Li2SnI4 (space group P-1), neutral I vacancy (5-fold site), 35-atom cell, from the pure elements by SevenNet-0+D3(BJ) (machine-learned potential) -> formation energy E_f 1.82 eV
AuCaSrZn(010) slab (space group Amm2, no. 38), 4.3 Å thick layer by r2SCAN -> work function Φ 2.56 eV
Ru6TaTi5(001) slab (space group Immm, no. 71), 13.0 Å thick layer by HSE06 -> calculated bandgap 0.00 eV
C5MoTi2Zr2 (space group R3m, no. 160) by HSE06 -> electronic density of states near the Fermi level (within about 0.4 eV) 0.179 states/eV per atom